First-principles data

reaction HfCpCl3* + H* → HfCpCl2* + HCl* on Hf/N-terminated HfN(100) | harmonic transition-state theory on optB88-vdW//rev-vdW-DF2 (remark: the same calculation in rev-vdW-DF2 missed its lab check on barriers; freeing the products takes more than this barrier; only an estimate, as no saddle converged; a reactant or product has no intact minimum) | log10 of the forward rate constant in s⁻¹ (200 °C, per site at unit coverages): -16.0 | log10 of the forward rate constant in s⁻¹ (300 °C, per site at unit coverages): -10.9 | log10 of the forward rate constant in s⁻¹ (400 °C, per site at unit coverages): -7.2
reaction AlH3Br* → AlH3* + Br* on Al-terminated D023-ZrAl3(110) | RPBE//rev-vdW-DF2 | activation barrier from the adsorbed reactant: 0.12 eV
a-InGaZnO (In:Ga:Zn = 1:4:1), O atom (bonded to 1 In, 1 Ga and 2 Zn; 2.81 Å from the defect) at interstitial H (charge -1; as H on metal; nearest metals In at 1.9 Å, Ga at 1.9 Å, Zn at 2.6 Å, Ga at 2.8 Å and Zn at 3.1 Å) | LAK on r2SCAN geometries (remark: such values missed their lab check; a learned potential made the glass; usually not the lowest form at this charge; includes a lasting rearrangement of the glass; the sign means little, as η is near 1) | quadrupole coupling C_Q of ¹⁷O: 1.80 MHz
Be+Zr co-substituted AlN in the zinc blende structure (cation site fractions: Be 8.33%, Zr 8.33%), unstressed, disorder represented by a single Al40Be4Zr4N48 quasirandom cell | r2SCAN+rVV10 | volume per cation site: 21.16 Å³
clean tantalum (110) surface, ordered monolayer of the thiol C11H24OS (R-SH → RS* + ½ H2, R = 11-hydroxyundecyl) | optB88-vdW on rev-vdW-DF2 geometries (remark: this kind of calculation missed its lab check) | packing density with the lowest energy per molecule (out of 3.72, 4.35 and 5.21): 3.72 molecules/nm²
monoclinic zirconium oxide, Ir on the Zr site, q = -2, S = 1/2, approximately C1 symmetry | DD-PBE0 on HSE06 geometries (remark: this charge is never the stable one) | net spin on all the Ir atoms: 0.82 electrons | net spin on all the O atoms: 0.18 electrons | net spin on all the Zr atoms: 0.00 electrons
Al(C2H5)2Cp adsorbed on Al-terminated NiAl(100) | rev-vdW-DF2 (remark: an adsorbate's ring lies on the surface, and has nearly left its metal) | zero-point energy change on adsorption: -0.09 eV | net Bader charge on the adsorbate: -2.85 e | work function change on adsorption (one adsorbate per 1.49 nm²): -0.06 eV | highest harmonic wavenumber of the adsorbate: 2988 cm-1
reaction CoCp(CO)2* → CoCp(CO)* + CO* on Si-terminated CoSi2(111) precovered with 3.4 (Cp) per nm², slab area 1.49 × 10⁻¹⁴ cm² per cell | r2SCAN+rVV10//rev-vdW-DF2 (remark: the same calculation in rev-vdW-DF2 missed its lab check on clean surfaces' barriers; the barrier may be far too high, as the path may not begin at the reactant's lowest pose; the layer rearranges into a higher form than its reference, and a lower one may exist; the search may have missed a lower arrangement of the layer) | activation barrier from the adsorbed reactant: 1.04 eV | energy of the transition state relative to the gas-phase reactant: 0.27 eV
the second transition state in the aqueous cleavage of the B-O bond of B(OH)2-OSi(OH)3 (a cluster model of borosilicate glass) by F⁻, 2 further explicit waters, etchant at 1 mol/L, associative path; at this point: B-O breaks | ωB97M-V/SMD//B3LYP-D4 | B-O Wiberg bond order (bond to the leaving group): 0.14 | intrinsic atomic orbital charge on the central B: 1.00 e | intrinsic atomic orbital charge on the leaving O: -1.09 e
Al vacancy near the interface of SiO2 on the polar faces of Al0.25Ga0.75N, 3.1 Å into the Al0.25Ga0.75N from interface 1, the metal face, (0001), of Al0.25Ga0.75N against SiO2, at a site bonded to 4 N, Fermi level at the VBM of Al0.25Ga0.75N, against fcc Al | HSE06 (remark: one site in one model; a hybrid's energy for a metal is a doubtful reference; not checked against measurements) | formation energy (charge 0): 9.03 eV | formation energy (charge -1): 10.32 eV
OH-terminated amorphous HfO2 (6.7 OH nm⁻²), F atom (bonded to Ti; accepting an H bond from O; one of 3 alike) of intact adsorbed TiF4, surface coverage 0.84 nm⁻² | PBEsol ΔSCF on r2SCAN+rVV10 geometries (remark: its lab check passed, but had no case like this; one small patch, and a learned potential made the glass; partly dissociated, with a bond stretched by over 18%; a bond of the surface opens) | core-level F 1s binding energy (from the vacuum level of the adsorbate-free surface, calibrated to one measured line): 689.43 eV
4H-carborundum, pair made of a missing C atom and Ga on the Si site, lowest-energy configuration for each charge state | HSE06 (remark: not checked against measurements) | transition level above the valence band top at a hydrostatic volume change of -1.5% (+1/0): 2.096 eV | transition level above the valence band top at a hydrostatic volume change of +1.5% (+1/0): 2.101 eV | transition level above the valence band top at -2% biaxial strain in the (001) plane (+1/0): 1.817 eV | transition level above the valence band top at +2% biaxial strain in the (001) plane (+1/0): 2.161 eV | transition level above the valence band top at -1% strain under uniaxial stress along [100] in the most favourable orientation (+1/0): 1.980 eV | transition level above the valence band top at +1% strain under uniaxial stress along [100] in the most favourable orientation (+1/0): 2.099 eV
a-InGaZnO (In:Ga:Zn = 3:2:1), Zn atom (bonded to 4 O at 1.98 to 2.07 Å), no defects, quench #8 | LAK on r2SCAN geometries (remark: such values missed their lab check; a learned potential made the glass) | quadrupole coupling C_Q of ⁶⁷Zn: 19.9 MHz
a-InGaZnO (In:Ga:Zn = 1:3:2), Ga atom (bonded to 5 O at 1.81 to 2.35 Å), no defects, quench #6 | r2SCAN with semicore states (remark: such values missed their lab check; a learned potential made the glass; the sign means little, as η is near 1) | quadrupole coupling C_Q of ⁷¹Ga: 20.8 MHz
reaction Sc(acac)3* → Sc(acac)2* + acac* on Al/Sc-terminated Al3Sc(111) precovered with 2.5 CH3CH(CH2)CH3 per nm², 2.03 nm² cell, acac: acetylacetonate | r2SCAN+rVV10//rev-vdW-DF2 (remark: the same calculation in rev-vdW-DF2 missed its lab check on clean surfaces' barriers; the layer rearranges into a higher form than its reference, and a lower one may exist; no saddle, and the path may rise further) | energy of the proposed path's top above the adsorbed reactant: 2.15 eV | energy of the proposed path's top relative to the gas-phase reactant: -0.41 eV
cubic titanium mononitride (TiN) (Fm-3m), Ir dissolved, Δμi ≤ 0 and vacancy E_f ≥ 0 as the only bounds on the rich limits, no limits from other compounds | RPBE on r2SCAN geometries (remark: not checked against measurements) | equilibrium activation energy of diffusion as an interstitial, from its most stable site (Ti-rich): 5.84 eV | equilibrium activation energy of diffusion as an interstitial, from its most stable site (N-rich): 7.04 eV
interfacial N dangling bond backed by two Ga and one Al, with H added, in Si3N4 on the polar faces of Al0.25Ga0.75N, N-face Al0.25Ga0.75N(000-1)/Si3N4, interface no. 2, 1.0 Å on the Al0.25Ga0.75N side | HISS (remark: one site in one model; the defect moves or rebonds away from this site; a lower structure may be missing; a form with H as a separate proton is probably lower; not checked against measurements) | binding energy (positive if bound) relative to a free H atom (Fermi level at the VBM of Al0.25Ga0.75N): 2.01 eV
clean rhodium (111) surface, ordered monolayer of the carboxylic acid C7H6O2 (R-COOH → RCOO* + ½ H2, R = phenyl) | BEEF-vdW on rev-vdW-DF2 geometries (remark: not checked against measurements; a small difference, which magnifies errors) | reaction energy per added molecule (on going from 3.22 to 4.02 per nm², negative if favourable): -1.4 eV | reaction energy per added molecule (on going from 4.02 to 4.60 per nm², negative if favourable): 0.4 eV
bare Ni(111) surface, surface Ni atom (bonded to 9 Ni, and to Zn of the adsorbate; level with the adsorbate-free surface's top heavy atom; one of 3 alike) beside the adsorbed product of the step ZnEt2 → ZnEt* + Et*, surface coverage 1.20 nm⁻² | PBEsol ΔSCF on r2SCAN+rVV10 geometries (remark: its lab check passed, but had no case like this; its calibration, in a metal, may not carry over; the product may have lower forms; about the mean of a spin-split line) | core-level Ni 2p3/2 binding energy (from the Fermi level, calibrated to one measured line): 851.91 eV
Au diffusion along the Σ11 (113)[1-10] symmetric tilt grain boundary in fcc Ir | r²SCAN (remark: this method missed its lab check) | activation energy including any defect formation (along [1-10]): 2.71 eV | activation energy including any defect formation (along [33-2]): 3.69 eV | activation energy in the easiest direction minus the bulk's: -1.25 eV | activation energy in the easiest direction minus the bulk's, plus the segregation energy: -1.68 eV
GaF3(01-12) at its fivefold site, reaction Ga(tfac)* + 2 F* → Ga vacancy + GaF2(tfac)(g) (tfac = trifluoroacetylacetonate) at a top Ga atom (originally bonded to 5 F), periodic surface cell, 2.01 nm² in area | r2SCAN+rVV10 (remark: not checked against measurements) | desorption energy of the etch product: 5.06 eV
amorphous phase of GeS2, reaction S-S + H2O → S-OH + H-S of one molecule with one S-S bond, representative 2.02 Å S–S bond, attacked S with 1 S + 1 Ge neighbours, leaving S with 1 S + 1 Ge at 105° to the bond | PBE0-D3(BJ) on r2SCAN+rVV10 geometries (remark: the same calculation in r2SCAN+rVV10 missed its lab check on reaction energies; a learned potential made the glass) | reaction energy (from the free gas and the empty glass, negative if favourable): 0.71 eV
the aqueous cleavage of the Si-Si bond of Si(SiH3)(OH)2-SiH3 (a cluster model of silicon) by OH⁻, 2 further explicit waters, etchant at 1 mol/L, associative path | ωB97M-V/SMD//B3LYP-D4 (remark: this method missed its lab check) | gas-phase electronic part of the Gibbs energy barrier at 25 °C: 35.3 kJ/mol | continuum solvation part of the Gibbs energy barrier at 25 °C: 4.6 kJ/mol | zero-point part of the Gibbs energy barrier at 25 °C: -1.3 kJ/mol | thermal enthalpy part of the Gibbs energy barrier at 25 °C: -3.9 kJ/mol | entropic (-TΔS) part of the Gibbs energy barrier at 25 °C: 9.3 kJ/mol
amorphous Ga-Zn-O with Ga:Zn = 5:1, O atom (bonded to 3 Ga; 2.95 Å from the defect) at interstitial H (charge +1; as a hydroxyl; nearest metals Ga at 2.4 Å, Ga at 2.5 Å, Ga at 2.9 Å, Ga at 3.0 Å and Ga at 3.0 Å) | r²SCAN (remark: such values missed their lab check; a learned potential made the glass) | quadrupole coupling C_Q of ¹⁷O: 5.49 MHz | field-gradient asymmetry η: 0.18